DD-PBE0 on HSE06 geometries run on zinc-blende gallium arsenide, gallium-gallium pair (GaAs–GaAs), charge +1, spin 1/2, about Cs symmetry, nucleus: As with 4 Ga at 2.45 to 2.47 Å, 3.39 Å from the atom with the most spin, mean of 2 alike (remark: the ground state is unsure; the isotropic part lacks core polarization) finished: isotropic hyperfine coupling to arsenic-75 = 44.8 MHz, ⁷⁵As anisotropic hyperfine constant b (A∥ = a + 2b) = 21.1 MHz